First-principles data

interstitially incorporated H close to where an amorphous Al₂O₃ film meets a single layer of WSe₂, 3.3 Å into the amorphous Al2O3 from interface 2, bonded to 1 O at charge +1, bonded to 2 Al at charge -1; r²SCAN+rVV10 (remark: one site in one model; includes a wider rearrangement of the stack; the same calculation in HSE06 missed its lab check); transition level above valence band of monolayer WSe2 (+1/-1): 0.98 eV
O vacancy in the near-interface region of amorphous HfO₂ on a single WSe₂ layer, 2.5 Å into the amorphous HfO2 from interface 1, at a site bonded to 3 Hf; HISS (remark: one site in one model; a metastable level in HSE06; the same calculation in HSE06 missed its lab check); transition level above valence band of monolayer WSe2 (+1/0): 1.64 eV
V_N+F near the h-BN/1L-WSe₂ interface, 1.9 Å into the h-BN from interface 1; r²SCAN+rVV10 (remark: one site in one model; one charge is only metastable; includes a wider rearrangement of the stack; its depth differs with its charge; the same calculation in HSE06 missed its lab check); transition level above valence band of monolayer WSe2 (+2/0): -0.11 eV; transition level above valence band of monolayer WSe2 (+1/0): -0.56 eV